First-principles data

Crystal & Case & Theory & Remark & Oxygen 1s core-level binding energy minus its mean value in the film without defects [eV] \\
\hline
InGaZnO$_4$ (amorphous, quench rate = 3 K/ps) & O atom (neighbours Zn at 1.84 Å (which has 4 O), Ga at 1.88 Å (5 O), In at 2.14 Å (6 O); 2.32 Å from the defect) at an O vacancy (charge 0; the missing O was bonded to 1 In, 1 Ga and 2 Zn; nearest metals Ga at 1.6 Å, Zn at 1.9 Å, Zn at 2.5 Å, In at 2.5 Å and Ga at 3.5 Å) & HSE06 ΔSCF on r2SCAN geometries & not checked against measurements; a learned potential made the glass & -0.77 \\